Simulation summary

When the etch step HBr(g) → Br (on 1 Al) + H (on 1 O), with the surface's O-Al and O-Al parted (HBr splitting its H-Br bond, starting over Al and O) on Al2O3 (amorphous, F coverage 7.2 nm⁻²) (1.11 nm² surface cell) is calculated with HSE06-D3(BJ)//r2SCAN+rVV10 (remark: not checked against measurements; one patch of a glass that a learned potential made; the surface is metastable, as it has a lower form), the energy change on adsorption of the intact reactant (negative if bound) is -0.68 eV. We ran RPBE//r2SCAN+rVV10 on the reaction N-H* + PO(OMe)3 → N-PO(OMe)2* + MeOH (first ligand exchange) on NH2/NH-terminated β-Si3N4(0001) (6.0 and 6.0 nm⁻², respectively) (1.50 nm² supercell) (remark: not checked against measurements) and found that its energy change on reactant adsorption (adsorbed minus separated) is 0.15 eV, its reaction energy from separated reactants to separated products is 0.26 eV, its net energy change from isolated reactants to isolated products at the most favorable site examined is 0.17 eV, its reaction energy from isolated reactants to adsorbed products (before desorption) is 0.30 eV and its gaseous product desorption energy is -0.05 eV. When the reaction NH2(g) + H* → NH3(g) (abstraction by a radical) at a surface C atom on H-terminated 4H-SiC(000-1) (0.98 nm² supercell) is calculated with r2SCAN+rVV10 (remark: not checked against measurements), the energy change on reactant adsorption (adsorbed minus separated) is -0.16 eV, the reaction energy from separated reactants to separated products is -0.41 eV, the reaction energy from isolated reactants to adsorbed products (before desorption) is -0.62 eV and the gaseous product desorption energy is 0.22 eV. When the reaction AsH2C(CH3)3(g) + CH3* → AsHC(CH3)3* + CH4(g) (exchange with a surface group; the molecule's H atom bonds to the surface group's C atom, and the rest of the molecule stays on the surface) at a surface Ga atom on otherwise clean GaAs(111)A-2×2 (a neighbouring As bears H, 1.66 nm² cell) is calculated with ωB97M-V//r2SCAN+rVV10 (remark: not checked against measurements), the energy of adsorption before reaction, with negative values for bound states is -0.93 eV, the reaction energy from separated reactants to separated products is -1.01 eV, the reaction energy from separated reactants to adsorbed products, before desorption is -1.22 eV and the product desorption energy is 0.22 eV. We ran rev-vdW-DF2//r2SCAN+rVV10 on the etch step (*Si)2SiCl2 + Cl2(g) → (*Si)SiCl3 + *SiCl (Cl2 breaking the Si-Si back bond; once the site has reacted with 1 HCl) on silicon (100)-(2×1) with a single hydrogen on each dimer atom (1.18 nm² surface cell) (remark: not checked against measurements) and found that its energy of adsorption before the reaction step (negative if bound) is -0.29 eV. When the reaction GeH4(g) + H* → GeH3* + H2(g) (exchange with a surface group; the molecule's H atom bonds to the surface group's H atom, and the rest of the molecule stays on the surface) at a surface N adatom on H-covered AlN(0001)-(2×2) surface with N adatoms (1.00 nm² surface cell) is calculated with ωB97M-V//r2SCAN+rVV10 (remark: not checked against measurements), the energy of adsorption before reaction, with negative values for bound states is -0.30 eV. We ran RPBE//r2SCAN+rVV10 on the reaction O-InMe(dmp)* + H2O → O-In(OH)(dmp)* + CH4 (co-reactant's ligand exchange; following O-H* + InMe2(dmp) → O-InMe(dmp)* + CH4; the grafted In is bonded to two OH of the surface; dmp = 3-dimethylaminopropyl) on hydroxylated rutile SnO2(110) with terminal OH at 4.7 nm⁻² and bridging OH at 4.7 nm⁻² (1.29 nm² surface cell) (remark: not checked against measurements; sensitive to the slab's thickness) and found that its energy of adsorption before reaction, with negative values for bound states is -0.29 eV, its reaction energy from separated reactants to separated products is -0.86 eV, its reaction energy from separated reactants to adsorbed products, before desorption is -0.76 eV and its product desorption energy is -0.10 eV. We ran RPBE//r2SCAN+rVV10 on the etch step (*O)SiF(CH3)2 + HCl(g) → *OH + SiClF(CH3)2(g) (HCl breaking the last Si-O back bond) on OH-terminated SiO2(101) (α-cristobalite, single silanols, 4.9 OH nm⁻²) (1.63 nm² surface cell) (remark: not checked against measurements) and found that its energy change on adsorption of the intact reactant (negative if bound) is 0.00 eV, its reaction energy from separated reactants to separated products is 0.09 eV, its reaction energy from separated reactants to adsorbed products is 0.19 eV and its desorption energy of the gas-phase product is -0.10 eV. We ran HSE06-D3(BJ)//r2SCAN+rVV10 on the etch step Br2(g) → Br (on a further H) + Br (on the site's own Ge and its neighbour Ge), with the surface's Ge-Ge (the named bond) and Ge-Ge and Ge-H parted, which frees HBr (the first reaction of Br2 near the Ge-Ge back bond of (*Ge)(*GeH)GeBr2; once the site has reacted with 1 HBr) on Ge(110) whose top-layer Ge atoms each carry one H (1.36 nm² surface cell) (remark: not checked against measurements) and found that its energy of adsorption before the reaction step (negative if bound) is -0.49 eV and its ΔE from the separated reactants to the product is -0.82 eV. When the reaction TaCl5 → TaCl4* + Cl* (dissociative adsorption) on bare Rh(111) (0.99 nm² cell) is calculated with RPBE//r2SCAN+rVV10 (remark: not checked against measurements; its electronic state is in doubt; r2SCAN+rVV10's magnetism here may be an artefact), the energy of adsorption before reaction, with negative values for bound states is -0.65 eV, the ΔE_rxn from the separated reactants to the product is -1.01 eV and the E(product, best site found) − E(separated reactants) is -1.11 eV. When the reaction Zn(C2H5)2(g) + H* → ZnC2H5* + C2H6(g) (exchange with a surface group; the molecule's C atom bonds to the surface group's H atom, and the rest of the molecule stays on the surface) at a surface N adatom on H-covered GaN(0001)-(2×2) surface with N adatoms (1.05 nm² surface cell) is calculated with r2SCAN+rVV10 (remark: not checked against measurements), the energy of adsorption before reaction, with negative values for bound states is -0.72 eV, the reaction energy from separated reactants to separated products is -0.95 eV, the reaction energy from separated reactants to adsorbed products, before desorption is -1.26 eV and the product desorption energy is 0.31 eV. When the etch step (*O)2Si(OH)2 + H2O(g) → (*O)Si(OH)3 + *OH (H2O breaking the Si-O back bond; once the site has reacted with 1 H2O) on NH2/OH/NH-terminated a-Si2N2O (1.7, 3.4 and 3.4 groups/nm², respectively) (at the Si atom initially coordinated to four O atoms at 1.60, 1.63, 1.63 and 1.63 Å, breaking the 1.60 Å bond, 1.18 nm² supercell) is calculated with RPBE//r2SCAN+rVV10 (remark: not checked against measurements; one patch of a glass that a learned potential made; one site of one small amorphous model; the surface is metastable, as it has a lower form), the energy change on adsorption of the intact reactant (negative if bound) is -0.43 eV and the E(product) − E(separated reactants) at the best site found is -1.13 eV. When the ligand transfer F* + SiCl(CH3)3 → Cl* + SiF(CH3)3, which hands Cl to a top Ga atom (originally bonded to 5 F) on GaF3(01-12) at its fivefold site (2.01 nm² cell) is calculated with ωB97M-V//r2SCAN+rVV10 (remark: not checked against measurements), the energy of adsorption before the reaction step (negative if bound) is -1.22 eV and the reaction energy from the separated reactants to the adsorbed products, before desorption is -1.55 eV. We ran rev-vdW-DF2//r2SCAN+rVV10 on the ligand transfer F* + TiCl4 → Cl* + TiFCl3, which hands Cl to a top Hf atom (originally bonded to 6 F; already with 2 Cl in place of as many F) on HfF4(100) (1.52 nm² cell) (remark: not checked against measurements) and found that its energy of adsorption before the reaction step (negative if bound) is -0.52 eV. We ran RPBE//r2SCAN+rVV10 on the reaction HfCl4 → HfCl3* + Cl* (dissociative adsorption) on clean Ta(110) (1.23 nm² surface cell) (remark: not checked against measurements) and found that its energy of adsorption before reaction, with negative values for bound states is -1.10 eV and its ΔE_rxn from the separated reactants to the product is -1.16 eV. When the reaction N2H4 → NHNH2* + H* (dissociative adsorption) on clean Cu(110) (1.08 nm² surface cell) is calculated with rev-vdW-DF2//r2SCAN+rVV10 (remark: not checked against measurements), the energy of adsorption before reaction, with negative values for bound states is -1.23 eV, the ΔE_rxn from the separated reactants to the product is -0.65 eV and the E(product, best site found) − E(separated reactants) is -0.89 eV. We ran RPBE//r2SCAN+rVV10 on the ligand transfer F* + TiCl4 → Cl* + TiFCl3, which hands Cl to a top Al atom (originally bonded to 6 F; already with 1 Cl in place of as many F) on 6-fold site of α-AlF3(01-12) (1.92 nm² surface cell) (remark: not checked against measurements) and found that its energy of adsorption before the reaction step (negative if bound) is 0.06 eV. When the reaction O-H* + In(acac)3 → O-In(acac)2* + Hacac (first ligand exchange) on wurtzite-phase ZnO(0001) ALD starting surface with 5.6 bridging hydroxyls (OH) per nm² (1.08 nm² surface cell) is calculated with rev-vdW-DF2//r2SCAN+rVV10 (remark: not checked against measurements; a bond of the adsorbed molecule has already changed; the polar slab has an unscreened field), the energy of adsorption before reaction, with negative values for bound states is -2.19 eV. When the etch step CH2F2(g) → CH2F (on 1 O) + F (on 2 Ga), with the surface's O-Ga formed (CH2F2 breaking its C-F bond) on bare β-Ga2O3(010) (1.37 nm² cell) is calculated with r2SCAN+rVV10 (remark: not checked against measurements; the surface is metastable, as it has a lower form), the energy change on adsorption of the intact reactant (negative if bound) is -0.88 eV and the reaction energy ΔE_r (product relative to isolated reactants) is -2.47 eV. When the reaction H(g) + F* → HF(g) (abstraction by a radical) at a surface C atom on otherwise H-terminated diamond (110) surface (with an H-terminated C neighbour, 1.07 nm² supercell) is calculated with RPBE//r2SCAN+rVV10 (remark: not checked against measurements), the energy of adsorption before reaction, with negative values for bound states is 0.07 eV, the reaction energy from separated reactants to separated products is -1.55 eV, the reaction energy from separated reactants to adsorbed products, before desorption is -1.48 eV and the product desorption energy is -0.07 eV. We ran r2SCAN+rVV10 on the reaction InMe3 → InMe2* + Me* (dissociative adsorption) on (0001)-oriented Ru surface carrying 25% of a monolayer of O in hcp hollows with 2×2 ordering (1.01 nm² surface cell) (remark: not checked against measurements) and found that its energy of adsorption before reaction, with negative values for bound states is -1.43 eV and its ΔE_rxn from the separated reactants to the product is -1.80 eV. We ran HSE06-D3(BJ)//r2SCAN+rVV10 on the ligand transfer F* + Ga(CH3)3 → CH3* + GaF(CH3)2, which hands CH3 to a top Zr atom (originally bonded to 5 F and 3 O) on fluorinated monoclinic ZrO2(-111), with 18.0 F per nm² (1.33 nm² cell) (remark: not checked against measurements; the starting site has a lower form; the surface is metastable, as it has a lower form) and found that its energy of adsorption before the reaction step (negative if bound) is -0.63 eV, its reaction energy from the separated reactants to the separated products is 0.89 eV, its reaction energy from the separated reactants to the adsorbed products, before desorption is -0.60 eV and its E_des of the gaseous product is 1.49 eV. When the etch step (*Ge)2(*GeH)Si(OH) + HCl(g) → (*Ge)(*GeH)SiCl(OH) + *GeH (HCl breaking the Si-Ge back bond) on (100)-oriented Si0.5Ge0.5 with every surface dimer passivated as Si–OH and Ge–H, on alternate sides of the dimer row (cleavage of the 2.39 Å bond of the Si initially coordinated by O at 1.66 Å and Ge at 2.38, 2.39 and 2.46 Å, cell area 1.22 nm²) is calculated with RPBE//r2SCAN+rVV10 (remark: not checked against measurements; one random arrangement of the alloy), the energy change on adsorption of the intact reactant (negative if bound) is -0.15 eV and the reaction energy ΔE_r (product relative to isolated reactants) is 0.10 eV. We ran rev-vdW-DF2//r2SCAN+rVV10 on the reaction WF6 → WF5* + F* (dissociative adsorption) on clean Pt(111) (1.07 nm² surface cell) (remark: not checked against measurements; its electronic state is in doubt) and found that its energy of adsorption before reaction, with negative values for bound states is -0.25 eV, its ΔE_rxn from the separated reactants to the product is 0.84 eV and its E(product, best site found) − E(separated reactants) is 0.77 eV.